Computed values

With r2SCAN, we obtain for Pt2LaH2 (P6/mmm) a magnetic moment per atom of 0.00 μB per atom.
Calculations on HgF2 (P-62m) with r²SCAN+rVV10 yield a magnetic moment per atom of 0.00 μB per atom.
Calculations on AlLiS2 (P41212) with PBE yield a density of 1.95 g/cm^3, an energy above the lowest-energy combination of other phases of 27 meV atom⁻¹ and a cohesive energy per atom of 4.06 eV per atom.
With HSE06, we obtain for Ni5V2O8F4 (P-1) a calculated band gap of 4.16 eV.
Calculations on Fe2KN2 (I4/mmm) with PBE yield a maximum on-site magnetic moment of 0.30 μ_B, a Js of 0.00 T, an abs(P(EF)) of 0.0 % and a min(E_non-FM) − EFM of 0.0 meV per magnetic atom.
Calculations on HgCu2Cl4 (I-42m) with r²SCAN+rVV10 yield a magnetic moment per atom of 0.00 μB per atom.
Calculations on Au2MgGd (Fm-3m) with PBE yield a bulk elastic modulus of 79 GPa.
With r²SCAN+U, we obtain for NiLuO3 (R3) a magnetic moment per atom of 0.20 μB per atom.
Calculations on CO2 phase I with r2SCAN yield a density of 1.68 g/cm^3, an energy above the lowest-energy combination of other phases of -216 meV atom⁻¹ and a cohesive energy per atom of 5.80 eV per atom. In experiments on it, the density is 1.56 g/cm³ (solid, solid).
Calculations on PdIrTiLi (F-43m) with r2SCAN yield an enthalpy of formation of -0.65 eV per atom.
Calculations on Be2MgN2 (I4/mmm) with r²SCAN+rVV10 yield an enthalpy of formation of -0.82 eV per atom.
With r2SCAN, we obtain for Zn3Na2K2F10 (I4/mmm) a magnetic moment per atom of 0.00 μB per atom.
Calculations on FeRe3Zr2 (R-3m) with r2SCAN yield a maximum on-site magnetic moment of 2.77 μ_B, a Js of 0.36 T, an abs(P(EF)) of 5 % and a min(E_non-FM) − EFM of 26 meV per magnetic atom.
With HSE06, we obtain for BeAg2Ba2S4 (Fddd) a calculated minimum vertical gap between the valence and conduction bands of 2.84 eV.
With PBE, we obtain for MnNaRb2O4 (P21/m) a maximum on-site magnetic moment of 1.37 μ_B, a Js of 0.00 T and a min(E_non-FM) − EFM of 0.0 meV per magnetic atom.
Calculations on Cu3TlO2 (P-3m1) with r2SCAN yield a calculated minimum vertical gap between the valence and conduction bands of 1.01 eV.
Calculations on Al3GaTe6 (P1) with r2SCAN yield an atomic volume of 32.6 A^3/atom.
Calculations on Pd6Lu13 (Im-3) with r2SCAN yield a density of 10.24 g/cm^3, an energy above the lowest-energy combination of other phases of 124 meV atom⁻¹, a cohesive energy per atom of 4.76 eV per atom and a N(EF) of 0.94 per eV per atom.
With HSE06, we obtain for NbS2Cl2 (C2/m) a calculated band gap of 2.40 eV. When it is measured, the band gap is 1.89 eV (single crystal, 298 K, indirect, optical absorption).
With r2SCAN, we obtain for KNiFeF6 (P42/mmc) a density of 3.65 g/cm^3, an energy above the lowest-energy combination of other phases of 22 meV atom⁻¹ and a cohesive energy per atom of 4.33 eV per atom.
With HSE06 with spin-orbit coupling, we obtain for CuYK2Sb2 (P-4m2) a calculated band gap of 1.65 eV.
Calculations on Bi2O3 (Iba2) (compare: structure) with PBEsol against the same structure yield a PBEsol energy relative to the lower-energy structure in its trial report of 33 meV atom⁻¹.
With r²SCAN+rVV10, we obtain for (H3O)Br·H2O (P-1) a magnetic moment per atom of 0.00 μB per atom.
Calculations on MnNiCs2Cl6 (P4/mmm) with r²SCAN+U+rVV10 yield an enthalpy of formation of -1.76 eV per atom.
Calculations on SbBr2F (P21) with r²SCAN+D4 yield a calculated minimum vertical gap between the valence and conduction bands of 3.59 eV.
Calculations on PbLi2O2 (Pmn21) with r2SCAN yield a calculated minimum vertical gap between the valence and conduction bands of 2.57 eV.
With HSE06, we obtain for In2NaRbTe4 (P4/mcc) a calculated band gap of 1.55 eV.
With HSE06, we obtain for K2NaIF2 (Pnma) a calculated minimum vertical gap between the valence and conduction bands of 3.68 eV.
Calculations on CaSb2 (P21/m) with r²SCAN+rVV10 yield an atomic volume of 28.7 A^3/atom.
Calculations on MoScCaO4 (Imma) with r²SCAN+U yield a min(E_non-FM) − EFM of -42.8 meV per magnetic atom.
Calculations on LuNi4In (F-43m) with r2SCAN yield a G-modulus of 65 GPa and a Young's modulus E of 172 GPa.
With r²SCAN+U, we obtain for AlNi2LiO4 (Cmmm) a current spin polarization along the optimal direction of 0.0 %, a maximum altermagnetic spin splitting of 0.00 eV, a mean altermagnetic spin-splitting energy ⟨ΔE⟩ of 0.000 eV and an altermagnetic (AM) stabilisation energy ΔE = min(E_non-AM) − min(EAM) of -0.9 meV per magnetic atom.